First-principles data

Calculations on orthorhombic PbS2Sn in Pmn21 with LDA yield a relative energy vs. Pmc21 ordering of 7.757 meV per atom.